First-principles data

Compound & System & Theory & Remark & ¹⁴N isotropic hyperfine coupling constant [MHz] & ¹⁴N anisotropic hyperfine constant b (A∥ = a + 2b) [MHz] \\
\hline
beta-Si₃N₄ & Cr_Si defect, charge 0, spin 1, about Cs symmetry, nucleus: N with 2 Si at 1.71 to 1.72 Å and 1 Cr at 1.84 Å, 1.84 Å from the atom with the most spin, mean of 2 alike & r²SCAN on HSE06 geometries & in a test radical the isotropic part was over 25% off the all-electron value & -2.69 & 1.02 \\